Calculations on tetragonal AlBN<sub>2</sub> [P-4m2] ((110) in-plane biaxial strain of -0.75%) with PET-MAD-S 1.6 (machine-learned potential) (remark: without LO-TO splitting) yield a top zone-centre optical mode of 970 cm⁻¹.
Calculations on cubic NbTiVW [F-43m] ((001) in-plane biaxial strain of -0.75%) with r2SCAN meta-GGA yield a density of 9.875 g/cm^3, a mean distance to the closest neighbouring atom of 2.737 angstrom, a distance from vanadium to the closest atom in its first coordination shell of 2.737 angstrom, a d<sub>max</sub> from V to its first coordination shell of 2.737 angstrom and a strain component in the direction normal to (001) of 0.862 %.
With MS1, we obtain for tetragonal Cu<sub>2</sub>MgSn [P4/mmm] a calculated band gap E<sub>g</sub> of 0.00 eV.
Calculations on HfVAl [P4/nmm] with DFT (PBEsol) (remark: doubtful: the cell is unstable against strain in DFT) yield a C11 of 135.4 GPa, a C12 of 167.0 GPa, a C13 of 102.6 GPa, a C33 of 233.0 GPa and a C44 of 81.69 GPa.
Calculations on trigonal In<sub>7</sub>Pb<sub>2</sub> [P-31m] with HSE06 hybrid DFT yield an incompressibility of 41 GPa.
Calculations on hexagonal iron germanide [P6/mmm] ((10-10) in-plane biaxial strain of -3%) with PBEsol+DMFT yield a largest long-lived d-shell local moment in the paramagnetic state of 1.178 Bohr magnetons, a maximum instantaneous local moment of a d shell of 1.991 Bohr magnetons and a quasiparticle mass renormalization of 2.692.
Calculations on tetragonal ordered BaGa<sub>0.5</sub>Al<sub>3.5</sub> [P-4m2] with HSE06 hybrid DFT yield a volume per atom of 23.3 A^3/atom.
Calculations on cubic Ta<sub>2</sub>Zr [Fd-3m] with HSE06 hybrid DFT yield a volume per atom of 20.2 A^3/atom.
With DFT (PBEsol), we obtain for triclinic Ag<sub>3</sub>Au<sub>3</sub>Fr<sub>2</sub>S<sub>4</sub> [P-1] an effective mass of electrons of 0.36 m_0.
With LAK, we obtain for antiperovskite OSnSr<sub>3</sub> [Pm-3m] an E<sub>f</sub> of -1.63 eV atom⁻¹.
Calculations on orthorhombic BiCoS [Pmn2<sub>1</sub>] with HSE06 hybrid DFT yield a volume per atom of 18.1 A^3/atom.
With r2SCAN meta-GGA, we obtain for orthorhombic CuHfIn [Immm] a density of 10.80 g/cm^3, a mean distance to the closest neighbouring atom of 2.653 angstrom, a lattice constant a of 4.390 angstrom, a cell parameter along the b axis of 6.165 angstrom, a cell length c of 8.109 angstrom and an average distance from the In site to its 11 nearest neighbors of 2.960 angstrom.